DFT results

Formula; Symmetry; System; Functional; Remark; Total spin magnetic moment of the cell [Bohr magnetons]; Maximum local spin moment [Bohr magnetons]
fluorite-type BaF₂; -; cesium replacing barium (Cs_Ba), with 25% cesium; DFT (PBEsol); -; 1; 0.119
ordered In₀.₂₅Ga₀.₂₅Al₀.₅N; I4̄; neutral aluminum-site vacancy (V_Al) (site 1 of 2), periodic cell with 32 atoms; DFT (PBE); -; 3; 0.450
CoGa₂O₄; I4₁/amd; antimony replacing cobalt (Sb_Co), 1-in-4 replacement; DFT (PBEsol); doubtful: the moment doesn't fit the electron count, so bands are partly filled on this k-mesh; 2.343; 2.413
Mg₂CdZn₃O₆; R3; neutral magnesium-site vacancy (V_Mg) (site 2 of 2), periodic cell with 24 atoms; DFT (PBEsol); -; 1.997; 0.335
GaSc₂N₃; P3̄m1; cadmium replacing gallium (Cd_Ga), 1-in-4 replacement; DFT (PBE); doubtful; 0.290; 0.026
Pb₂SnI₆; P3m1; aluminum replacing lead (Al_Pb) (site 2 of 2), 1-in-8 replacement; HSE06@PBE; doubtful; 0.989; 0.244
WS₃; P4/ncc; neutral antisite sulfur on the tungsten sublattice (S_W), periodic cell with 32 atoms; WC; doubtful; 0.185; 0.083
GeSi₂; P3̄m1; bismuth replacing germanium (Bi_Ge), +1% (0001) biaxial strain ({111} of the parent cubic lattice), 1 out of 8 replaced; DFT (PBE); doubtful; 0.000; 0.000
ordered Ge₀.₅Si₀.₅O₂; Cmmm; neutral fluorine at an interstitial site (Fᵢ), periodic cell with 24 atoms; DFT (PBE); -; 1; 0.406
Ta₂O₅; Cmmm; chlorine replacing oxygen (Cl_O) (site 3 of 3), (001)-oriented, in-plane biaxial strain of +1.5%, 1 of 20 sites doped; DFT (PBEsol); doubtful; 0.005; 0.001
Na2PdC2; P-3m1; Rh substituting for Pd, 1 in 6; rSCAN; -; 1; 0.674
Al₄SnO₈; C2/m; neutral aluminum-site vacancy (V_Al) (4-fold site), periodic cell with 39 atoms; DFT (PBEsol); -; 3; 0.446
HAl5O8; P63mc; Zn substituting for Al (site 1 of 3), 1 in 10; DFT (r2SCAN); -; 1; 0.227
ordered ScIn₀.₅Ga₀.₅O₃; R3; neutral scandium-site vacancy (V_Sc) (site 2 of 2), periodic cell with 40 atoms; DFT (PBEsol); -; 3; 0.441
YSc₄Al₂N₇; Cm; neutral scandium-site vacancy (V_Sc) (site 4 of 4), periodic cell with 42 atoms; DFT (r2SCAN); doubtful: the moment doesn't fit the electron count, so bands are partly filled on this k-mesh; 1.244; 0.143
ordered InGa₀.₅Al₀.₅O₃; R3; neutral aluminum-site vacancy (V_Al), periodic cell with 40 atoms; DFT (PBEsol); -; 3; 0.330
K2PtCl6-type Rb₂TiCl₆; -; tungsten replacing titanium (W_Ti), 1-in-4 replacement; DFT (PBE); -; 1.997; 1.400
Ba₂F₂BrCl; P4mm; neutral hydrogen at an interstitial site (Hᵢ), periodic cell with 24 atoms; DFT (PBE); -; 1; 0.686
ordered HfS₀.₅Se₁.₅; P3m1; arsenic replacing sulfur (As_S), 1-in-4 replacement; hybrid DFT (HSE06); doubtful; 0.500; 0.111
WTe2; -; Ta substituting for W in a sheet, 14.3% Ta; optB86b-vdW; doubtful: the moment doesn't fit the electron count, so bands are partly filled on this k-mesh; 0.555; 0.070
ordered BaZr₀.₅Ti₀.₅O₃; Fm3̄m; neutral zirconium-site vacancy (V_Zr), periodic cell with 40 atoms; revPBE; doubtful: the moment doesn't fit the electron count, so bands are partly filled on this k-mesh; 3.333; 0.338
Ge2SiN4; Pm; O substituting for N (site 2 of 8), 12.5% O; DFT-LDA; -; 0.984; 0.559
InGaS2; P-6m2; neutral H interstitial, 32-atom cell; PBE+D3(BJ); doubtful; 0.333; 0.047
Mg2TiGeO6; R3; neutral Mg-on-Ge antisite, 40-atom cell; DFT-LDA; -; 2; 0.272